| Crystal | Space group | System | Functional | Volume per atom [Å³ per atom] |
|---|---|---|---|---|
| Hg4SSeTe2 | I-42m | +1.2% uniaxial strain along [110] | Stillinger-Weber (force field) | 30.1 |
| MgHg₂Be₂S₅ | Imm2, no. 44 | - | HSE06 hybrid DFT | 20.1 |
| NiAs-type titanium arsenide | P6₃/mmc, no. 194 | at 6 GPa | optB88-vdW | 17.0 |
| NbMo5PtCu | Pmm2 | - | PET-MAD-S 1.6 (machine-learned potential) | 15.3 |
| MgZnSe₂ | Pmn2₁, no. 31 | - | DFT (PBEsol) | 22.0 |
| Mg₃RhCd₂ | P4/mmm, no. 123 | - | PET-OMAD-S (machine-learned potential) | 18.2 |
| Ta₂V₃Cr | R3̄m, no. 166 | - | MS-PBEl | 14.6 |
| Cs₂PbBrI₃ | Immm, no. 71 | -0.8% biaxial strain in the (001) plane | SevenNet-l3i5+D3(BJ) (machine-learned potential) | 50.0 |
| Mg6Rh2Pd | P-3m1 | - | rMS-RPBEl | 17.2 |
| Ti2TaAl3 | Cmmm | - | HISS | 16.1 |
| Al₅N₂As₃ | R3m, no. 160 | - | r²SCAN-L | 17.4 |
| Ca2Au2PSb | P3m1 | at 4 GPa | DFT (PBEsol) | 20.8 |